[DD-r²SCAN] cubic Y2O3 (space group Ia-3), Co on the Y site (Co_{Y}), lowest-energy configuration for each charge state (remark: its two charges lie on unlike sites or axes; not checked against measurements): (-/2-) CTL above the VBM = 6.12 eV, dε(-1/-2)/dP, referenced to the VBM = 59 meV/GPa, rate of change with pressure of EC − ET for the (-1/-2) level = -30 meV/GPa
[HSE06 + transition-state theory with r²SCAN prefactors] interstitial O in amorphous In-Ga-Zn oxide (In:Ga:Zn = 3:1:1), mean over sites (remark: a learned potential made the glass; not checked against measurements; it may sooner change its charge at most sites; a lower hop is often missed): log10 Γ for the lowest-barrier hop of the O–O bond onto a different pair of O, Γ in s⁻¹, q = 0, 100 °C = -5.4, log10 Γ for the lowest-barrier hop of the O–O bond onto a different pair of O, Γ in s⁻¹, q = 0, 250 °C = 0.0, log10 Γ for the lowest-barrier hop of the O–O bond onto a different pair of O, Γ in s⁻¹, q = 0, 400 °C = 3.0
[RPBE] cubic Ni3Al (space group Pm-3m), ordered fcc (L1_2), tensile axis ∥ [111], σij = 0 except for the axial component: σ_true at 1% tensile strain = 2.91 GPa, σ_true at 2.5% tensile strain = 6.95 GPa, σ_true at 5% tensile strain = 12.9 GPa, σ_true at 7.5% tensile strain = 17.7 GPa, σ_true at 10% tensile strain = 21.6 GPa
[r²SCAN+rVV10] fluorinated m-HfO2(-111) with 18.3 F/nm², reaction Hf* + 4 F* + 3 H2O(g) → Hf vacancy + HfF(OH)3(g) + 3 HF(g) at a top Hf atom (originally bonded to 6 F; already out on the surface, 6.3 Å from its lattice site), rebuilt surface geometry, in-plane cell area 1.31 nm² (remark: this method missed its lab check on which materials etch; the surface has many rebuilt forms, and lower ones may exist; the surface is metastable, as it has a lower form): overall reaction energy per atom removed = 4.21 eV
[HSE06-D3(BJ)//r²SCAN+rVV10] otherwise uncovered (110) surface of GaSb, reaction PH2* + H* → PH* + H2(g) (elimination from an adsorbed fragment; the group's H leaves with the other site's H) at two bonded surface atoms (Ga-PH2 and Sb-H), periodic surface cell, 1.58 nm² (remark: not checked against measurements): reaction energy ΔEr to the isolated products = 0.58 eV, energy change of reaction up to the adsorbed products = 0.47 eV, ΔE_des of the gaseous product = 0.11 eV
[HSE06 on r²SCAN+rVV10 geometries] polar orthorhombic Hf0.5Zr0.5O2 (Pca2₁) with N on 3.12% of anion sites, charge-compensated by vacancies on 1.56% of O sites, (111) film with εxx = εyy = +2% in the film plane, one Hf16Zr16O61N2 SQS supercell, all polar units switched together via the tetragonal phase (remark: not checked against measurements): polarization reversal barrier = 37.1 meV per formula unit
[r²SCAN+rVV10] hydroxylated α-Al2O3(0001) slab carrying 15.3 bridging OH groups per square nanometer of surface, C atom (in C9H24HfN3; bonded to 3 H and C; one of 3 alike) of the adsorbed product of the step O-H* + Hf(NEtMe)4 → O-Hf(NEtMe)3* + HNEtMe, surface coverage 0.73 nm⁻² (remark: the product may have lower forms): smallest bond length d(C–H) = 1.09 Å, longest C–H bond = 1.10 Å
[ωB97X-D3(BJ)] Ni(tmeda)Cl2 + Cl → Ni(CH3N(CH2)CH2CH2N(CH3)CH3)Cl2 + HCl in the gas phase, tmeda: tetramethylethylenediamine (remark: spin-contaminated): entropy of reaction at 298 K and 1 bar = 22.1 J/(mol K), ΔZPVE from reactants to products = -15.1 kJ mol⁻¹
[PBE0-D3(BJ) on r²SCAN+rVV10 geometries] La2Si2O7 in the amorphous state, reaction Si-O + CH3OH → Si-OCH3 + H-O of one molecule with one Si-O bond, lowest obtained in a survey of bonds of the same type (remark: barely checked against measurements; a learned potential made the glass; probably about 0.2 eV too low, to judge by coupled cluster on molecules; the search is unsure in glasses with a metal; the molecule may have easier ways to react): TS energy (relative to the isolated molecule and bare glass) = 0.08 eV
[rev-vdW-DF2//r²SCAN+rVV10] bulk PbF2 (space group Fm-3m), etch reaction PbF2(s) + HNMe2(g) → PbF(NMe2)(g) + HF(g) (remark: only r2SCAN+rVV10 has a lab check's verdict): overall reaction energy per atom removed = 2.93 eV
[HSE06 on r²SCAN geometries] bare β-Si3N4(10-10), recoil ejection of Si from the surface, T = 0 K, cell area A = 1.32 nm², outward recoil ⊥ surface, Si bound to 3 substrate N atoms, height −0.08 Å relative to the topmost atom (remark: not checked against measurements): ΔE for removal of neutral Si to infinity (all atoms frozen) = 13.97 eV
[r²SCAN+rVV10] clean InAs(111)B-2×2, reaction H2O(g) → OH* + H* (dissociative adsorption) at two atoms of one trimer (bare As and bare As), 1.92 nm² cell (remark: not checked against measurements): E_ads of the unreacted molecule (negative = bound) = -0.31 eV, reaction energy ΔE, separated reactants → product = 0.40 eV
[PBEsol on HSE06 geometries] bixbyite In2O3 (space group Ia-3), Co on the In site (Co_{In}), charge -1, spin 3/2, on the In site with 6 O at a mean 2.19 Å, about C2 symmetry, nucleus: In with 6 O at 2.16 to 2.21 Å, 3.78 Å from the atom with the most spin, mean of 2 alike (remark: rough, as it's sensitive to the k-mesh; the isotropic part lacks core polarization): isotropic part of the ¹¹⁵In hyperfine interaction = 4.20 MHz, ¹¹⁵In dipolar hyperfine coupling T (A∥ = A_iso + 2T) = 0.79 MHz
[LAK ΔSCF on r²SCAN geometries] amorphous In-Ga oxide (In:Ga = 1:1), O atom (neighbours Ga at 1.88 Å (which has 4 O), Ga at 1.91 Å (4 O), In at 2.18 Å (5 O), In at 2.26 Å (5 O)), defect-free, quenched sample 8 (remark: not checked against measurements; a learned potential made the glass): O 1s chemical shift in binding energy, referenced to the average of all O sites in the defect-free film = 0.94 eV
[GGA-PBEsol] tetragonal TiAl (space group P4/mmm), L1_0, uniaxial tensile stress along [110] with the remaining stress components relaxed to zero (remark: past the first instability in r2SCAN): σ_true at 16.2% tensile strain = 9.90 GPa, σ_true at 17.5% tensile strain = 8.71 GPa
[LAK on r²SCAN geometries] indium zinc oxide (amorphous, 1 In per 1 Zn), O atom (bonded to 2 In and 2 Zn at 1.95 to 2.21 Å), sample 7, generated by quenching, no defect introduced (remark: such values missed their lab check; a learned potential made the glass): ¹⁷O NMR quadrupolar coupling parameter C_Q = 2.87 MHz
[r²SCAN] amorphous oxide with a metal composition of In:Ga:Zn = 4:1:1, O atom (bonded to 3 In and 1 Zn; 3.07 Å from the defect) at interstitial H (charge -1; as H on metal; nearest metals Zn at 1.7 Å, In at 1.9 Å, In at 3.1 Å, Zn at 3.2 Å and In at 3.2 Å) (remark: such values missed their lab check; a learned potential made the glass; usually not the lowest form at this charge): ¹⁷O NMR quadrupolar coupling parameter C_Q = -2.86 MHz, EFG tensor asymmetry = 0.32
[r²SCAN on HSE06 geometries] monoclinic ZrO2 (space group P21/c), Mg on the Zr site next to an O-site vacancy (Mg_{Zr}–V_{O}), charge -1, spin 1/2, on the O site with 3 Zr at a mean 2.09 Å, about C1 symmetry, nucleus: Mg with 6 O at 2.04 to 2.36 Å, part of the defect, 4.22 Å from the atom with the most spin: ²⁵Mg nuclear quadrupole coupling constant = 7.74 MHz, site spin magnetisation (Voronoi-cell integration) = 0.049 electrons
[harmonic transition-state theory on r²SCAN+rVV10//rev-vdW-DF2] the reaction CH3OH* → CH3* + OH* on Ru(0001) precovered with 5.9 Cl per nm², 1.02 nm² cell (remark: the same calculation in rev-vdW-DF2 missed its lab check on clean surfaces' barriers): 200 °C forward rate constant, log10(k/s⁻¹) = -9.1, 300 °C forward rate constant, log10(k/s⁻¹) = -5.2, 400 °C forward rate constant, log10(k/s⁻¹) = -2.4, log10(k_rev/s⁻¹) at 300 °C, per site at unit coverages = -6.1, log10 of the unblocked reaction probability per gas-surface encounter at 300 °C (no blocking by the layer) = -13.1
[PBEsol on rescaled r²SCAN geometries] tetragonal W2N (space group I41/amd), suspended (100)-oriented film, 0.21 nm in thickness,, 1-atom-thick layer: highest atom-resolved magnetic moment = 1.12 Bohr magnetons, algebraically smallest magnetic moment on any atom (largest moment defined as positive) = -1.12 Bohr magnetons, summed site magnetic moments Σm_i per 6-atom cell = 0.00 Bohr magnetons
[GGA-PBEsol] V at the Σ19 (116)[1-10] symmetric tilt grain boundary in bcc Mo, one solute atom per 0.61 nm² (remark: only its sign in r2SCAN was checked against measurements): Rice-Wang change in work of separation per solute atom, solute at its most stable site on either fracture surface (negative if embrittling) = 0.51 eV
[scalar-relativistic CCSD(T)] Lu + Pb system (two neutral atoms in free space), head-on impact, CM-frame energies, lowest electronic state obtained (remark: not checked against measurements; lacks spin-orbit coupling, which matters here): internuclear separation at closest approach for E = 1 eV = 2.200 Å, internuclear separation at closest approach for E = 3 eV = 2.078 Å, internuclear separation at closest approach for E = 10 eV = 1.849 Å, internuclear separation at closest approach for E = 30 eV = 1.585 Å, internuclear separation at closest approach for E = 100 eV = 1.283 Å
[r²SCAN-D4//ωB97X-D3(BJ)] post-reactive complex in the gas-phase reaction of Si(NH2)(OCH3)3 with NH3 to give Si(NH2)2(OCH3)2 and CH3OH, total electron spin 0 (remark: not checked against measurements): relative enthalpy at 298 K (vs. separated reactants) = 16.3 kJ mol⁻¹
[LDA on r²SCAN+rVV10 geometries] free-standing β-Ga2O3 (100) slab (C2/m phase) with 6 cation layers, hkl for a, b, c = 12.2, 3.0, 5.8 Å, (2×1) lateral supercell, no adsorbates, 2 Mg_Ga and 1 V_O in each 35 Å² surface cell, dopants in the first subsurface cation layer (remark: not checked against measurements): solution energy (taking up rock-salt MgO and giving off β-Ga2O3) = 0.888 eV per Mg, change in vacuum-level discontinuity on dopant incorporation (surface near the dopants minus remote surface) = -0.42 eV
[r²SCAN+rVV10] clean monoclinic HfO2(001) surface, etch step COF2(g) → COF (on 1 Hf and 1 O) + F (on 2 Hf), with the surface's Hf-O formed, and Hf-O parted (COF2 breaking its C-F bond), 1.06 nm^2 surface supercell (remark: not checked against measurements; the surface is metastable, as it has a lower form): adsorption energy E_ads prior to reaction, with negative values for exothermic adsorption = -0.93 eV, ΔE_rxn (separated reactants → product) = -3.68 eV
[r²SCAN] amorphous In-Ga oxide (In:Ga = 1:5), O atom (neighbours Ga at 1.79 Å (which has 4 O), Ga at 1.84 Å (4 O), Ga at 1.95 Å (6 O); 3.03 Å from the defect) at an O vacancy holding one H (charge +1; as H on metal; the missing O was bonded to 4 Ga; nearest metals Ga at 1.9 Å, Ga at 2.1 Å, Ga at 2.5 Å, Ga at 2.7 Å and Ga at 3.0 Å) (remark: not checked against measurements; a learned potential made the glass; the structure isn't a minimum in HSE06; includes a lasting rearrangement of the glass; without the cell's charged background, about 0.2 eV higher per unit of positive charge; with the core hole its sign may differ): initial-state O 1s core-level binding energy shift relative to the O average in the defect-free film = -0.24 eV, O 1s binding energy shift in the initial-state approximation, relative to the same atom without the defect = -0.40 eV
[ωB97X-D3(BJ)] the transition state of the gas-phase ligand exchange InCl3 + SiF4 → InCl2F + SiClF3, singlet path: r(Si–Cl) for the bond being formed = 2.33 Å, Mayer bond order of the developing silicon–chlorine bond = 0.68
[LAK on r²SCAN geometries] gallium zinc oxide (amorphous, 1 Ga per 1 Zn), Zn atom (bonded to 4 O at 1.91 to 2.04 Å), sample 7, generated by quenching, no defect introduced (remark: such values missed their lab check; a learned potential made the glass): ⁶⁷Zn quadrupolar coupling constant C_Q = 20.8 MHz
[r²SCAN+rVV10] adsorbate-free GaN(10-10), etch step PF3(g) → F (on 1 Ga) + PF2 (on 1 Ga and 1 N), with the surface's Ga-N formed, and Ga-N parted (PF3 breaking its P-F bond), supercell cross-section 0.99 nm²: change in zero-point energy from the separated reactants to the product = 0.04 eV
[HSE] h-BN (space group P63/mmc), O on the N site next to Si on the B site (O_{N}–Si_{B}), at the measured lattice, charge -1, spin 1/2, about C1 symmetry, nucleus: Si with 2 N at 1.76 to 1.78 Å, part of the defect and with the most spin (remark: this charge is never the stable one; the isotropic part lacks core polarization): weakest principal silicon-29 hyperfine coupling = -143 MHz, intermediate-magnitude principal value of the ²⁹Si hyperfine tensor = -152 MHz, largest-magnitude principal value of the ²⁹Si hyperfine tensor = -352 MHz
[PBEsol on HSE06 geometries] hexagonal La2O3 (space group P-3m1), vanadium on the La site, charge 0, spin 1, about C3v symmetry, nucleus: O with 1 V at 1.91 Å and 3 La at 2.51 to 2.57 Å, 1.91 Å from the atom with the most spin, mean of 3 alike: isotropic hyperfine interaction with the oxygen-17 nucleus = 3.23 MHz, A_dip(¹⁷O) (A∥ = A_iso + 2A_dip) = -3.28 MHz, ¹⁷O NQCC = 1.13 MHz, site spin magnetisation (Voronoi-cell integration) = 0.023 electrons
[TASK] interstitial Zn near the interface in model 2 of a-SiO2 on a-InGaZnO4, d = 0.7 Å from interface 1 into a-SiO2, bonding: 4 O (q = +2), 4 O (q = 0) (remark: one site in one model; includes a wider rearrangement of the stack; the same calculation in HSE06 missed its lab check): thermodynamic charge-state transition energy (+2/0) measured from the valence band top of amorphous InGaZnO4 = 1.95 eV